Calculated properties

r2SCAN gives Bi2Ti2O7 in P212121 a density of 7.27 g/cm^3, a ΔE vs. competing phases of 19 meV per atom and a cohesive energy (E<sub>coh</sub>) of 5.49 eV per atom. r2SCAN+rVV10 gives Mg<sub>2</sub>CdO<sub>3</sub> in C2/m, no. 12 a density of 5.48 g/cm^3, a ΔE vs. competing phases of 73 meV per atom and a cohesive energy (E<sub>coh</sub>) of 4.63 eV per atom. PBEsol gives Zr<sub>6</sub>GeBiN<sub>2</sub> in Pmmn, no. 59 a net magnetization of 0.0 μ_B/atom. r2SCAN predicts that Ni<sub>7</sub>CuGeSi<sub>3</sub> in Pm, no. 6 has a modulus of elasticity in shear of 61 GPa and a Young modulus of 167 GPa. r2SCAN gives V<sub>3</sub>Mn<sub>2</sub> in R-3m, no. 166 a largest atom-resolved magnetic moment of 2.39 μB, a spontaneous magnetization of 0.00 T and a magnitude of the spin polarisation of the Fermi-level density of states of 0.00 %. HSE06 with spin-orbit coupling gives Ba5Ge2N6 in C2/m a difference between the direct and fundamental band gaps (HSE06+SOC) of 0.06 eV and a HSE06 energy gap without minus with spin-orbit interaction of 0.01 eV. r2SCAN predicts that Ti<sub>16</sub>Os<sub>16</sub>Ir<sub>16</sub>Ga<sub>15</sub>Ge in I-42m, no. 121 has a modulus of elasticity in shear of 120 GPa and a Young modulus of 313 GPa. r2SCAN gives Sr2Ru3O8 in C2/m a bulk modulus K of 127 GPa. r2SCAN predicts that Sn<sub>3</sub>SiO<sub>5</sub> in Cc, no. 9 has a modulus of elasticity in shear of 21 GPa and a Young modulus of 52 GPa. the single-layer tool (HSE06, on r2SCAN+rVV10's structure) predicts that SrBiGe(OH)Se3 in C2/m has a HSE06 band gap of the free-standing monolayer of 0.90 eV. r2SCAN gives a WB<sub>6</sub>O<sub>12</sub>(02-21) slab in R-3, no. 148 a valence band maximum below the vacuum level of 8.1 eV. r2SCAN+U gives Pb<sub>2</sub>MnO<sub>6</sub> in P4<sub>2</sub>/mnm, no. 136 a largest atom-resolved magnetic moment of 2.67 μB, a spontaneous magnetization of 0.31 T and an energy by which FM order is favored over the best competing order of 5 meV per magnetic atom.